Simulation summary

crystal	case	functional	result
transition state of the gas-phase reaction CoCp(CO)2 + Si(OH)4 → Co(OSi(OH)3)(CO)2 + CpH	singlet path; second reactant: a molecular model of a silanol, in a model with no Si-H; surface modeled: silica	ωB97X-D3(BJ)	Co-C distance (breaking bond) 2.32 Å; bond order (Mayer) of the Co–C bond undergoing cleavage 0.67; H-O distance (breaking bond) 1.31 Å; bond order (Mayer) of the H–O bond undergoing cleavage 0.30; forming Co–O bond length 1.90 Å; Mayer bond order between the bond-forming Co and O atoms 0.51
the gas-phase reaction CoCp2 + Si(OH)(NH2)3 → Co(OSi(NH2)3)Cp + CpH	second reactant: a molecular model of a silanol on nitride; surface modeled: silicon nitride	ωB97X-D3(BJ)	length of the first reactant's cobalt–carbon bond undergoing reaction 2.08 Å; first-reactant Mayer bond order for the Co–C bond that undergoes reaction 2.18; Hirshfeld stockholder charge of the first reactant's cobalt atom 0.12 e; d(H–O) of the reacting bond in the second reactant 0.96 Å; Mayer's bond order for the reacting hydrogen-oxygen bond in the second-listed reactant 0.94
TS for the homogeneous vapor-phase exchange of ligands that converts Co(CH2CHCH2)(CO)3 and Zn(C2H5)2 into Co(C2H5)(CO)3 and Zn(CH2CHCH2)(C2H5)	singlet pathway	ωB97X-D3(BJ)	Co-C distance (breaking bond) 2.13 Å; bond order (Mayer) of the Co–C bond undergoing cleavage 0.69; Zn-C distance (breaking bond) 2.57 Å; bond order (Mayer) of the Zn–C bond undergoing cleavage 0.13; forming Co–C bond length 2.09 Å; Mayer bond order between the bond-forming Co and C atoms 0.81
transition state of the gas-phase protolysis CoCp2 + CH3OH → Co(CH3O)Cp + CpH	reaction path with 2S+1 = 2	ωB97X-D3(BJ)	Co-C distance (breaking bond) 2.19 Å; bond order (Mayer) of the Co–C bond undergoing cleavage 0.87; H-O distance (breaking bond) 1.37 Å; bond order (Mayer) of the H–O bond undergoing cleavage 0.27; forming Co–O bond length 1.87 Å; Mayer bond order between the bond-forming Co and O atoms 0.60
gaseous Co(CO)(NO)	name: carbonyl(nitrosyl)cobalt	ωB97X-D3(BJ)	Co–C distance 1.799 Å; Co–N distance 1.720 Å; θ_C-Co-N 134 deg
the transition state of the gas-phase silylation Co(CH2CHCH2)(CO)3 + SiH2Cl2 → Co(SiHCl2)(CO)3 + CH3CHCH2	singlet path	ωB97X-D3(BJ)	Co-C distance (breaking bond) 2.11 Å; bond order (Mayer) of the Co–C bond undergoing cleavage 0.78; H-Si distance (breaking bond) 2.48 Å; bond order (Mayer) of the H–Si bond undergoing cleavage 0.05; forming Co–Si bond length 2.23 Å; Mayer bond order between the bond-forming Co and Si atoms 0.86
gaseous Co2(CO)8	-	PBE0-D3(BJ)	d(Co-C), centre to ligand 1.768 Å; IAO charge on the central Co 0.57 e; QTAIM atomic charge q(Co) at the central atom 0.55 e; r(M···M) between the two central atoms 2.583 Å
gaseous Co(CO)2(NO)(PH3)	-	PBE0-D3(BJ)	d(Co-C), centre to ligand 1.787 Å; d(Co-N), centre to ligand 1.649 Å; d(Co-P), centre to ligand 2.191 Å; IAO charge on the central Co 0.60 e; QTAIM atomic charge q(Co) at the central atom 0.59 e